First-principles data

Q: What does RPBE//rev-vdW-DF2 give for the reaction Cu(dmap)* + H* → Cu* + Hdmap* on Al/Cu-terminated θ-CuAl2(101) (Hdmap: 1-dimethylamino-2-propanol, dmap: 1-dimethylamino-2-propoxide) (remark: this method puts whole depositions too far uphill)?
A: The reaction energy with each species adsorbed separately is 0.70 eV.

Q: What does r2SCAN+rVV10//rev-vdW-DF2 give for the decomposition of adsorbed Ni(CH₃N(CH₂)CH₂CH₂N(CH₃)CH₃)Cl₂ into adsorbed NiCl₂ and adsorbed CH₃N(CH₂)CH₂CH₂N(CH₃)CH₃ on the Al-terminated (101̄1) surface of Ni₂Al₃ (remark: this method puts whole depositions too far uphill)?
A: The reaction energy with each species adsorbed separately is -0.45 eV.

Task: estimate the optB88-vdW//rev-vdW-DF2 result for the elementary step CHC(O)CC(O)O* + * → CC(O)CC(O)O* + H* on Ir(100) (remark: not checked against measurements).
Answer: reaction energy with each species adsorbed separately 0.29 eV

Q: What does rev-vdW-DF2//r2SCAN+rVV10 give for the reaction F* + BF2* → BF3 (ligand's removal by a reducing agent's fragment; following BF3 → BF2* + F*; the grafted B is bonded to one Pt of the surface) on clean Pt(111) (surface cell area 1.07 nm²) (remark: not checked against measurements; its electronic state is in doubt)?
A: The energy change of reaction, final state = separated products is -1.12 eV, the reaction energy to the adsorbed products, before desorption is -1.30 eV and the energy cost of desorbing the gaseous product from the surface is 0.18 eV.